compound; space group; system; method; remark; result
HfWN; P3m1; -; MS1; doubtful: it includes the strain energy of another functional's geometry; enthalpy of formation -0.6 eV atom⁻¹
ordered LaGa₀.₅Al₂.₅; Amm2; substitutional Cd impurity at the Ga site (CdGa), 1 in every 4 substituted; r²SCAN; -; "lattice parameter a 4.564 angstrom; b lattice parameter 6.737 angstrom; length of lattice vector c 11.70 angstrom; average distance from the impurity site to the 6 nearest atoms 2.864 angstrom; relative change in volume per atom 0.986 %"